Task: estimate the DFT (PBEsol) result for alpha-NaAlO2 (-1% uniaxial strain parallel to [1-100]) (remark: doubtful).
Answer: direction-averaged hole mass mh (harmonic mean) 1.055 m0

Task: estimate the PBEsol+D3(BJ) result for Sb2STe2 in R3m.
Answer: direction-averaged hole mass mh (harmonic mean) 0.221 m0